{"formula": "baddeleyite-type hafnia", "case": "H_i-Mg_Hf associate, charge 0, spin 1/2, about C1 symmetry, nucleus: Hf with 7 O at 2.06 to 2.17 Å, 2.06 Å from the atom with the most spin", "xc": "HSE06", "remark": "this charge is never the stable one", "site spin magnetisation (Voronoi-cell integration) [electrons]": -0.017, "atomic s spin population ρ_s (PAW sphere) [electrons]": -0.001, "atomic p spin population ρ_p (PAW sphere) [electrons]": -0.001, "d-orbital spin population in the atom's PAW sphere [electrons]": -0.017}
{"formula": "gas-phase ion-pair formation e⁻ + Ir(acac)2 → Ir(acac)⁺ + acac⁻ + e⁻", "case": "acac: acetylacetonato", "xc": "PBE0-D3(BJ)//ωB97X-D3(BJ)", "remark": "not checked against measurements", "thermochemical threshold at 0 K [eV]": 9.12}
{"formula": "atomic Cl adsorbed on diamond(111), with one H on each top C atom", "case": "1.14/nm² coverage", "xc": "r2SCAN+rVV10", "remark": "not checked against measurements; the gap nearly closes, so it's sensitive to the cell and method", "E_ads (negative for stable adsorption) [eV]": -1.21, "adsorption energy relative to ½ Cl2 [eV]": 0.10}
{"formula": "yttrium-doped wurtzite GaN (16.7% of cation sites)", "case": "(0001) epitaxial film, +2% biaxial strain, alloy modeled by one Ga40Y8N48 SQS", "xc": "r2SCAN+rVV10", "mean Born effective charge of Ga, ⊥ c [e]": 2.70, "mean BEC of Ga along c [e]": 2.77, "mean Born effective charge of Y, ⊥ c [e]": 3.17, "mean BEC of Y along c [e]": 3.57, "mean Born effective charge of N, ⊥ c [e]": -2.78, "mean BEC of N along c [e]": -2.91}
{"formula": "non-crystalline In-Ga oxide of metal composition In:Ga = 3:1", "case": "O atom (of a hydroxyl; neighbours In at 2.12 Å (which has 5 O), In at 2.28 Å (6 O), In at 2.30 Å (6 O); H at 0.987 Å; 0.99 Å from the defect) at interstitial H (charge +1; as a hydroxyl; nearest metals In at 2.4 Å, Ga at 2.7 Å, In at 2.7 Å, In at 2.8 Å and In at 2.9 Å), spectral broadening 1 eV, measured ZnO peak used as the energy calibration standard", "xc": "r2SCAN with a full core hole", "remark": "not checked against measurements; a learned potential made the glass", "height of the only peak in the O K-edge absorption cross-section [Mb]": 1.19}
{"formula": "ScCo2Si2", "sg": "I4/mmm", "xc": "r2SCAN + Boltzmann transport", "remark": "this method missed its lab check", "ρ_ph along the a axis at 295 K [uOhm cm]": 18.7, "phonon-limited electrical resistivity along c at 295 K [uOhm cm]": 9.01, "phonon-limited electrical resistivity at 295 K, averaged over directions [uOhm cm]": 13.8}
{"formula": "Si–H bond scission by HF2⁻(aq) in the Si(OSiH3)2(SiH3)–H cluster representing the native oxide of Si", "case": "extra explicit waters: 3, etchant: 1 M, mechanism: associative", "xc": "LC-ωPBE-D3(BJ)/SMD//B3LYP-D4", "remark": "this method missed its lab check", "Gibbs free energy change from the separated reactants to the product complex at 25 °C [kJ/mol]": -80.0}
{"formula": "monoclinic zirconium dioxide", "case": "C_i defect, charge +1, spin 1/2, about C1 symmetry, nucleus: Zr with 7 O at 2.07 to 2.37 Å and 1 C at 2.34 Å, 2.34 Å from the atom with the most spin", "xc": "HSE06", "remark": "this charge is never the stable one", "⁹¹Zr quadrupole coupling constant C_Q [MHz]": 17.8, "electric field gradient asymmetry parameter": 0.72, "site spin magnetisation (Voronoi-cell integration) [electrons]": -0.006, "atomic s spin population ρ_s (PAW sphere) [electrons]": -0.002, "d-orbital spin population in the atom's PAW sphere [electrons]": -0.005}
{"formula": "wz-ZnO:Li,Ga with 8.33% Li and 8.33% Ga as percentages of all cation sites", "case": "no applied stress, one quasirandom Zn40Li4Ga4O48 supercell, single-domain homogeneous reversal by way of the h-BN-type structure", "xc": "LDA", "remark": "not checked against measurements", "ΔE_sw (switching barrier) [meV per formula unit]": 82.7, "ΔE between final and initial polarization states, E_final − E_initial, with dopants kept on their original sites [meV per formula unit]": 0.3, "spontaneous polarization P_s (half the switched charge along c) [μC/cm²]": 87.5}
{"formula": "elementary step IrF6* → IrF5* + F* on Si-covered Ir(111) with 7.8 preadsorbed Si atoms per nm²", "case": "simulation cell of 1.03 nm² in the surface plane", "xc": "r2SCAN+rVV10//rev-vdW-DF2", "remark": "the same calculation in rev-vdW-DF2 missed its lab check on clean surfaces' barriers; the surface itself rearranges; it binds differently on the clean surface; further bonds break past the saddle", "transition-state destabilization relative to the clean surface, both energies referenced to the gas (positive = less stable) [eV]": -2.37}
{"formula": "anatase (titanium dioxide)", "case": "Ir_Ti defect", "xc": "r2SCAN with HSE06 band edges", "remark": "spin-orbit coupling matters here, and is left out; less sure for a partly filled d or f shell; an unsure finite-size correction; the carriers may be the host's own; a charge may not be stable; the host's gap is unsure", "charge-state transition level (5+/4+) referenced to the VBM [eV]": 0.33, "charge-state transition level (5+/4+) under the CBM [eV]": 3.30}
{"formula": "amorphous WO3 with 4.1 OH per nm² (a model of tungsten's native oxide)", "case": "acetic acid adsorbed, 1.46 nm² cell", "xc": "rev-vdW-DF2//r2SCAN+rVV10", "remark": "not checked against measurements; one patch of a glass that a learned potential made", "energy change on adsorption of the intact molecule (negative if bound) [eV]": -1.04}
{"formula": "the gas-phase dissociation PO2(OH) → PO2 + OH", "xc": "CCSD(T)//ωB97X-D3(BJ)", "remark": "not checked against measurements", "bond dissociation energy D_0 [eV]": 4.53}
{"formula": "amorphous InGaZnO4", "case": "Zn atom (bonded to 6 O; to 4 O without the defect; 3.64 Å from the defect) at interstitial H (charge -1; as H on metal; nearest metals In at 1.8 Å, In at 1.9 Å, Ga at 3.1 Å, Ga at 3.2 Å and Zn at 3.4 Å)", "xc": "r2SCAN", "remark": "such values missed their lab check; a learned potential made the glass; usually not the lowest form at this charge; includes a lasting rearrangement of the glass", "⁶⁷Zn NQCC (C_Q) [MHz]": -12.0, "quadrupolar asymmetry parameter η_Q": 0.59}
{"formula": "P21/c monoclinic phase of Hf0.5Zr0.5O2 with Ce dopants occupying 3.12% of cation sites", "case": "stress-free, Zr16Hf15CeO64 SQS supercell, one configuration", "xc": "r2SCAN+rVV10", "effective coordination number of oxygen": 3.4, "mean bond length of oxygen atoms [angstrom]": 2.139}
{"formula": "loss of one F atom from adsorbed MoF2 to the Mo(321) surface, leaving MoF* and F*", "xc": "rev-vdW-DF2", "remark": "this method puts whole depositions too far uphill", "ΔE_r (each adsorbed species calculated separately) [eV]": -0.66}